First-principles data

With r2SCANh, we obtain for Ni₂Cr₃Te₆ (P3̄1m) a formation energy from the elements of -0.40 eV/atom.
Calculations on Ca₂SiO₄ (calcium orthosilicate) (Pbam) with r2SCAN yield an electronic dielectric permittivity ε_el (r2SCAN meta-GGA) of 3.47.
Calculations on CrSbO₃ (Pnma) with r2SCAN+U yield a net magnetic moment μ of 0.00 μB/atom.
With r2SCAN+U, we obtain for Nd₂CoMnO₆ (C2/c) (remark: 4f levels left out) a theoretical bandgap of 1.58 eV.
Calculations on KMnAs (P4/nmm) with r2SCAN yield a theoretical min. direct gap of 1.33 eV.
Calculations on MnMoO₄ (manganese(II) molybdate) (Pnma) with r2SCAN yield a net magnetic moment μ of 0.00 μB/atom.
Calculations on SrZnGa₂S₅ (P1) with r2SCAN yield a crystal density of 3.60 g/cc, a decomposition energy (negative if stable) of 62 meV/atom and an E_coh of 3.86 eV/atom.
With r2SCAN+U, we obtain for CuSiF₆ (copper silicofluoride) (P1̄) a formation energy from the elements of -2.83 eV/atom.
Calculations on Zn₂MoO₅ (Pna2₁) with r2SCAN yield a cell volume per atom of 13.5 Å^3/atom.
With r2SCAN, we obtain for LiScRhSb (F4̄3m) a shear modulus of 61 GPa and an E-modulus of 155 GPa.
With r2SCAN, we obtain for Co₅Al (Cmmm) a self-consistent r2SCAN anisotropy field of 0.5 T, a dimensionless magnetic hardness calculated self-consistently with r²SCAN of 0.41, a theoretical limit of the maximum energy product (self-consistent r2SCAN) of 426 kJ/m³ and a μ_0M (r2SCAN) of 1.55 T.
Calculations on LaBiZnO₄ (P2₁2₁2₁) (treated as non-magnetic) with r2SCAN+rVV10 yield a theoretical bandgap of 3.06 eV.
Calculations on Mn₄Ir₃Ga (Pmmm) with r2SCAN yield a net magnetic moment μ of 0.05 μB/atom.
With r2SCAN+rVV10, we obtain for Co2GaTaS6 (P21/m) a net magnetic moment μ of 0.00 μB/atom.
With r2SCAN, we obtain for HfSi₂N₄ (C2/c) a crystal density of 6.12 g/cc, a decomposition energy (negative if stable) of 87 meV/atom and an E_coh of 6.37 eV/atom.
Calculations on BaSnF6 (F-43m) with r2SCAN yield a cell volume per atom of 17.8 Å^3/atom.
With r2SCAN+rVV10, we obtain for HoMnPS (P3m1) a crystal density of 5.44 g/cc and a decomposition energy (negative if stable) of 68 meV/atom.
With r2SCAN, we obtain for ZrTi₅V₂Mn₄C₂ (I4̄m2) a maximum local moment m_max of 3.00 Bohr magnetons, a net magnetization of 0.27 T and a spin polarization ratio at the Fermi energy (absolute value) of 33 %.
With r2SCAN, we obtain for Ca3WInAs5 (Cm) a formation energy from the elements of -0.76 eV/atom.
Calculations on Co₂Sn₃Te₃ (R3̄) with r2SCAN yield a crystal density of 7.46 g/cc, a decomposition energy (negative if stable) of -14 meV/atom and an E_coh of 3.47 eV/atom. Measurements on CoSn1.5Te1.5 (alloy, trigonal, R-3) find a density of 7.5 g/cm³ (calculated from X-ray cell).
With r2SCAN+rVV10, we obtain for BaGeO₂(SO₄) (P2₁) a crystal density of 4.59 g/cc, a decomposition energy (negative if stable) of 80 meV/atom and an E_coh of 5.17 eV/atom.
With r2SCAN, we obtain for Co3Ni3C (P-3m1) a formation energy from the elements of 0.10 eV/atom.
Calculations on a (101̄1)-oriented surface of HfTa₂W₂B₄C₃ (P6̄m2) with PBEsol yield a surface energy per unit area of 3.67 J m-2.
With r2SCAN+U, we obtain for colquiriite-type LiCaFeF₆ (remark: the magnetic order is undecided) a net magnetic moment μ of 0.00 μB/atom.